{"formula": "fluorinated monoclinic HfO₂(1̄11) surface (18.3 F/nm²)", "case": "Cl atom (bonded to Hf, and to Hf of the surface) of intact adsorbed HfCl4, surface coverage 0.76 nm⁻²", "xc": "HSE06 ΔSCF on r²SCAN+rVV10 geometries", "remark": "its lab check passed, but had no case like this; the surface is metastable, as it has a lower form; partly dissociated, with a bond stretched by over 18%; a bond of the surface opens", "core-level Cl 2p3/2 binding energy (from the vacuum level of the adsorbate-free surface, calibrated to one measured line) [eV]": 205.52}
{"formula": "bare CoSi2(111), ending in a Si-Co-Si trilayer", "case": "C atom (bonded to 2 H and 2 C) of intact adsorbed EtCOOH, coverage 0.91 per nm²", "xc": "r²SCAN ΔSCF on r²SCAN+rVV10 geometries", "remark": "not checked against measurements; at best metastable, as a reacted form is lower", "initial-state part of the C 1s shift (relative to C bonded to 2 H and 2 C in gaseous EtCOOH, after adding the adsorbate-free surface's work function) [eV]": 1.77}
{"formula": "electron-impact cracking of C₃H₈ gas to C₂H₅⁺ + CH₃ + 2e⁻", "case": "parent molecule: propane", "xc": "B2GP-PLYP-D3(BJ)//ωB97X-D3(BJ)", "remark": "this method's mean absolute error is over its lab check's limit", "thermochemical threshold energy at 0 K [eV]": 11.74}
{"formula": "clean (111)-oriented platinum surface", "case": "one impact of a neutral 6.8 eV Xe atom, 45° off-normal incidence, aimed along a line 0.44 Å from one top-layer Pt atom and 1.89 Å from another, substrate temperature 0 K", "xc": "r²SCAN molecular dynamics", "remark": "not checked against measurements; one trajectory, not a mean", "kinetic energy of the reflected Xe [eV]": 3.54, "share of its energy that the reflected Xe keeps [%]": 52.1, "exit angle of the reflected Xe (from the normal) [degrees]": 46, "scattering angle of the reflected Xe (from its incident direction) [degrees]": 90}
{"formula": "Ir(111)-(2×2) with 0.25 ML of O in fcc sites", "case": "C atom (bonded to F, and to O and Ir of the surface) of intact adsorbed CF, surface coverage 0.98 nm⁻²", "xc": "r²SCAN+rVV10", "remark": "at best metastable, as a reacted form is lower; a bond of the surface opens", "bond length C-F [Å]": 1.32, "bond length C-O (to the surface) [Å]": 1.25, "bond length C-Ir (to the surface) [Å]": 1.96, "height above the adsorbate-free surface's top heavy atom [Å]": 0.7}
{"formula": "amorphous Ga-Zn oxide (Ga:Zn = 2:1)", "case": "Ga atom (bonded to 4 O; 3.27 Å from the defect) at interstitial H (charge -1; as H on metal; nearest metals Ga at 1.6 Å, Zn at 1.8 Å, Ga at 2.9 Å, Ga at 3.2 Å and Zn at 3.2 Å)", "xc": "HSE06 on r²SCAN geometries", "remark": "such values missed their lab check; a learned potential made the glass; usually not the lowest form at this charge; includes a lasting rearrangement of the glass", "quadrupole coupling C_Q of ⁷¹Ga [MHz]": 18.7}
{"formula": "the gas-phase dissociative electron attachment e⁻ + SiHFBrI → SiHFI⁻ + Br", "xc": "CCSD(T)//ωB97X-D3(BJ)", "remark": "not checked against measurements", "thermochemical threshold energy at 0 K [eV]": 1.59}
{"formula": "Al,Si-codoped t-Hf₀.₅Zr₀.₅O₂ (P42/nmc) with 12.5% Al and 6.25% Si on the cation sublattice and 3.12% of O sites vacant for charge compensation", "case": "cell and ions relaxed to zero stress, single Hf₁₃Zr₁₃Al₄Si₂O₆₂ SQS cell", "xc": "DFT-r2SCAN", "remark": "the same calculation in r2SCAN+rVV10 missed its lab check; the polar phase is strongly distorted; the tetragonal cell is distorted, and is tetragonal only on average", "energy relative to the polar Pca21 phase [meV per formula unit]": -107.1}
{"formula": "amorphous In-Ga-Zn oxide (In:Ga:Zn = 1:1:2)", "case": "Ga atom (bonded to 4 O; 3.36 Å from the defect) at an O vacancy (charge +2; the missing O was bonded to 2 In and 2 Zn; nearest metals Zn at 2.0 Å, In at 2.4 Å, In at 2.4 Å, Zn at 3.0 Å and Ga at 3.4 Å)", "xc": "DFT-r2SCAN", "remark": "not checked against measurements; a learned potential made the glass; includes a lasting rearrangement of the glass; without the cell's charged background, about 0.2 eV higher per unit of positive charge; with the core hole its sign may differ", "initial-state Ga 1s binding-energy shift (relative to its element's mean in the defect-free film) [eV]": 0.20, "initial-state Ga 1s binding-energy shift (relative to the same atom without the defect) [eV]": 0.08}
{"formula": "Ta((CH₃)₃CN)(N(CH₃)₂)3 + CH₃OH → Ta((CH₃)₃CNH)(N(CH₃)₂)3(CH₃O) addition channel in the gas phase", "xc": "ωB97X-D3(BJ)", "H-O distance (broken bond, in the product) [Å]": 3.69, "H-O Mayer bond order (broken bond, in the product)": 0.00, "Ta-O distance (new bond in the product) [Å]": 1.96, "Ta-O Mayer bond order (new bond in the product)": 0.96, "H-N distance (new bond in the product) [Å]": 1.01, "H-N Mayer bond order (new bond in the product)": 0.91}
{"formula": "gaseous Si(NiPr2)", "case": "name: (diisopropylamido)silicon", "xc": "ωB97M-V//ωB97X-D3(BJ)", "remark": "not checked against measurements", "vertical ionization energy [eV]": 6.05, "adiabatic ionization energy [eV]": 5.66}
{"formula": "N-decorated Σ5 (210)[001] symmetric tilt GB in face-centred cubic Rh", "case": "interstitial site, solute coverage 3.1 atoms/nm²", "xc": "PBEsol + Landauer transport", "remark": "the same calculation in r2SCAN missed its lab check on pure metals' clean boundaries", "specific resistance added to the clean boundary's [fΩ m²]": 0.088, "specific resistance [fΩ m²]": 0.405, "mean electron reflection probability [%]": 48.7, "Landauer conductance per area [×10¹⁵ S/m²]": 1.201}
{"formula": "OH-terminated a-WO₃ (4.1 OH/nm²) as a model for tungsten native oxide", "case": "tricarbonyl(trimethylenemethane)ruthenium adsorbed on a full inhibitor layer of butylphosphonic acid (bound by BuPO3H2 + OH* → PC4H10O3* + H2O; 1.4 per nm²), 1.46 nm² supercell, gas pressure 10 Pa", "xc": "transition-state theory on HSE06-D3(BJ)//r²SCAN+rVV10", "remark": "not checked against measurements; one patch of a glass that a learned potential made; with estimated vibrations", "log10 of the equilibrium fractional coverage by the intact molecule, ignoring reactions (250 °C)": -6.5}
{"formula": "isolated system of one neutral aluminum atom and one neutral platinum atom", "case": "screened-to-unscreened ratio of the internuclear potential, for the lowest state found", "xc": "scalar-relativistic r²SCAN", "remark": "not checked against measurements", "screening function (0.25 Å apart)": 0.163, "screening function (0.3 Å apart)": 0.125, "screening function (0.35 Å apart)": 0.0980, "screening function (0.4 Å apart)": 0.0781, "screening function (0.45 Å apart)": 0.0626, "screening function (0.5 Å apart)": 0.0504}
{"formula": "a-HfO₂-coated a-InGaZnO₄", "case": "O vacancy (charge +2; 5.2 Å into the amorphous InGaZnO4 from the interface; nearest its centre are In at 2.1 Å, O at 2.2 Å and O at 2.4 Å) in a stack", "xc": "PBEsol on HSE06 geometries", "remark": "atoms' shifts narrowly missed their lab check; one small model of the interface; includes a wider rearrangement of the stack; atoms move off their sites", "initial-state Ga 2p binding-energy shift caused by the defect (one atom 3.5 Å from the defect's centre) [eV]": -0.16, "initial-state In 3d binding-energy shift caused by the defect (one atom 3.5 Å from the defect's centre) [eV]": 0.08, "initial-state O 1s binding-energy shift caused by the defect (one atom 3.6 Å from the defect's centre, the lower in value of 2 sorts there) [eV]": -0.37, "initial-state O 1s binding-energy shift caused by the defect (one atom 3.6 Å from the defect's centre, the higher in value of 2 sorts there) [eV]": 0.29, "initial-state O 1s binding-energy shift caused by the defect (one atom 3.7 Å from the defect's centre) [eV]": -0.22}
{"formula": "gas-phase DEA reaction InHBr + e⁻ → InBr + H⁻", "xc": "B2GP-PLYP-D3(BJ)//ωB97X-D3(BJ)", "remark": "not checked against measurements", "thermochemical threshold energy at 0 K [eV]": 0.15}
{"formula": "monoclinic ZrO2", "sg": "P21/c", "case": "Sn on Zr's site, charge 0, atom: O with 3 Zr at 2.12 to 2.23 Å and 1 Sn at 2.42 Å, 2.4 Å from the defect", "xc": "r²SCAN ΔSCF", "remark": "such values missed their lab check", "core-level O 1s binding-energy shift (relative to the same site in the perfect crystal) [eV]": -0.29, "core-level O 1s binding-energy shift (relative to the mean over O's sites in the perfect crystal) [eV]": -0.07, "initial-state part of the O 1s shift (relative to the same site in the perfect crystal) [eV]": -0.24, "final-state (screening) part of the O 1s shift (relative to the same site in the perfect crystal) [eV]": -0.05}
{"formula": "α-quartz silicon dioxide", "case": "Si monovacancy (VSi), net charge 0 e", "xc": "DFT-r2SCAN", "Bader charge of O (one atom 3.2 Å from the defect's centre) [e]": -1.61, "Bader charge of O (mean over 2 atoms 3.4 Å from the defect's centre) [e]": -1.60, "Bader charge of Si (mean over 2 atoms 3.5 Å from the defect's centre) [e]": 3.21, "Bader charge of O (mean over 2 atoms 3.6 Å from the defect's centre) [e]": -1.62, "Bader charge of O (one atom 4.0 Å from the defect's centre) [e]": -1.61, "Bader charge of O (one atom 4.1 Å from the defect's centre) [e]": -1.61}
{"formula": "HCOOH* → COOH* + H* on Ru(0001) precovered with 9.8 CO/nm²", "case": "slab cell with a surface area of 1.02 nm²", "xc": "harmonic transition-state theory on rev-vdW-DF2", "remark": "this method missed its lab check on clean surfaces' barriers; any barrier to entering the layer is left out", "log10 of the reaction probability per collision from the gas (300 °C, if the layer doesn't block it)": -3.0}
{"formula": "hafnium monocarbide (HfC)", "sg": "No. 225", "case": "Cu diffusion by exchange with a vacancy, on the Hf sublattice, in a pair with one Hf vacancy", "xc": "PBEsol on r²SCAN geometries", "remark": "not checked against measurements", "solute-vacancy binding energy (positive if they attract) [eV]": 3.49}
{"formula": "the gas-phase dissociative ionization e⁻ + TiH2F2 → TiHF2 + H⁺ + 2 e⁻", "xc": "ωB97M-V//ωB97X-D3(BJ)", "remark": "not checked against measurements", "thermochemical threshold energy at 0 K [eV]": 15.78}
{"formula": "CCCCC* → CCC* + C2* on Si-terminated C54-TiSi₂(111)", "xc": "harmonic transition-state theory on RPBE//rev-vdW-DF2", "remark": "the surface itself rearranges; a much lower path may exist", "log10 of the forward rate constant in s⁻¹ (200 °C)": -1.0, "log10 of the forward rate constant in s⁻¹ (300 °C)": 1.6, "log10 of the forward rate constant in s⁻¹ (400 °C)": 3.5, "log10 of the backward rate constant in s⁻¹ (300 °C, per site at unit coverages)": 6.3}
{"formula": "cyclo[C(CHCH₂)CHCHCHCH](ads) + O(ads) → cyclo[C(CHCH)CHCHCHCH](ads) + OH(ads) on Mo(110)", "xc": "RPBE//rev-vdW-DF2", "activation barrier from the separately adsorbed reactants [eV]": 1.40}
{"formula": "the reaction Cl2* → 2 Cl* on Si-terminated NiSi2(111)", "xc": "harmonic transition-state theory on r²SCAN+rVV10//rev-vdW-DF2", "remark": "the same calculation in rev-vdW-DF2 missed its lab check on barriers; no saddle, as the path falls straight to the products; a reactant or product has no intact minimum", "log10 of the backward rate constant in s⁻¹ (300 °C, per site at unit coverages)": -22.2}